Within r²SCAN, Sc3BN4 (Imm2, #44) is found to have a hole mass (harmonic mean over directions) of 0.763 m_e.
Within r²SCAN, Na2ZnSnS4 (I-42m) is found to have an onset of strong absorption (10 per μm) of 3.495 eV, a reflectance at 589 nm of 16.89 %, a refractive index at 589 nm of 2.392, an extinction coefficient at 589 nm of 0.085, a refractive index at 193 nm of 2.002 and an extinction coefficient at 193 nm of 1.456.
Within PET-OMat-S (machine-learned potential), Rb2GeBr2I2 (I4/mmm, #139) ((001) plane strained biaxially by -1%) is found to have an energy relative to the unstrained cell of 0.991 meV/atom and a mean in-plane stress, positive in tension of -0.394 GPa.
CrNb3Hf2N6 (P3m1, #156) was studied in HSE06, where its net moment equals 0.16 μB/atom.
Within r²SCAN, Pd2PTe3 (P-3m1) (on the lattice of Pd2AsTe3) is found to have a bulk modulus of 46 GPa.
Within r²SCAN, In3Sc3Sb2Se4 (P-1, #2) is found to have a volume of 26.3 Å³/atom.
Within LDA, ordered In0.625Ga0.375S (P3m1, #156) (remark: doubtful: it includes the strain energy of another functional's geometry) is found to have an energy of formation of -0.63 eV/atom.
corundum-type In2S3 (ε = +1.5% along [0001], all other strain components zero) was studied in HSE06, where its mean electron mass equals 0.10 m_e.